| formula | theory | remark | 0 K thermochemical limit for the reaction [eV] |
|---|---|---|---|
| gas-phase electron-impact dissociative ionization e + YCl₂Br → YCl₂⁺ + Br + 2e | ωB97M-V//ωB97X-D3(BJ) | not checked against measurements | 11.17 |